ordered Ba0.5Sr0.5HfO3 in No. 123, biaxially strained by -2% in the (001) plane / DFT (PBEsol) (remark: doubtful) / direction-averaged hole mass mh (harmonic mean): 1.237 m_0
wurtzite boron nitride, biaxially strained by +0.75% in the (0001) plane / DFT (PBE) / direction-averaged hole mass mh (harmonic mean): 0.698 m_0 / total energy per atom referenced to zero strain: 2.078 meV per atom / half-trace of the in-plane stress tensor (compression negative): 7.558 GPa
LuYMg8Rb2Sb8 in No. 12, biaxially strained by +2% in the (001) plane / TPSS / direction-averaged hole mass mh (harmonic mean): 0.231 m_0
cubic trilithium bismuthide in No. 225 / DFT (PBEsol) / direction-averaged hole mass mh (harmonic mean): 0.216 m_0
Pb2ZrSnO6 in P4mm / DFT (PBEsol) / direction-averaged hole mass mh (harmonic mean): 0.667 m_0
gallium orthophosphate in No. 82, ε_[110] = +3.6%, uniaxial / DFT-LDA (remark: doubtful) / direction-averaged hole mass mh (harmonic mean): 4.111 m_0
La3Cs3Si2Br4 in No. 9 / DFT (PBE) / direction-averaged hole mass mh (harmonic mean): 1.986 m_0 / arithmetic mean of the Voigt and Reuss shear moduli: 6.70 GPa / E_Hill: 17.79 GPa
CeOTe in No. 216 / DFT (r2SCAN) / direction-averaged hole mass mh (harmonic mean): 1.280 m_0
K5SeCl3 in P-62m / DFT-LDA (remark: doubtful) / direction-averaged hole mass mh (harmonic mean): 1.242 m_0
Ge2ZrSnO6 in No. 160, biaxially strained by +2% in the (10-10) plane, cell otherwise fixed / LAK (remark: doubtful) / direction-averaged hole mass mh (harmonic mean): 2.382 m_0
Ga2YSc2N5 in No. 160 / DFT (PBEsol) / direction-averaged hole mass mh (harmonic mean): 0.642 m_0
Zn2CdMg3O6 in No. 8, biaxially strained by -1% in the (001) plane / DFT (PBEsol) (remark: doubtful) / direction-averaged hole mass mh (harmonic mean): 0.971 m_0
ordered Sc0.75In0.25N in No. 12, biaxially strained by -1.5% in the (001) plane, cell otherwise fixed / revPBE / direction-averaged hole mass mh (harmonic mean): 0.609 m_0
ordered Mo0.25W0.75S2 in No. 44, biaxially strained by +0.8% in the (001) plane / GFN1-xTB (tight binding) / direction-averaged hole mass mh (harmonic mean): 0.785 m_0 / total energy per atom referenced to zero strain: 0.963 meV per atom / half-trace of the in-plane stress tensor (compression negative): 1.090 GPa
Hf2ZrSiO8 in C222 / LAK (remark: doubtful) / direction-averaged hole mass mh (harmonic mean): 3.003 m_0
BaMg2P2 in P-3m1 / WC / direction-averaged hole mass mh (harmonic mean): 0.325 m_0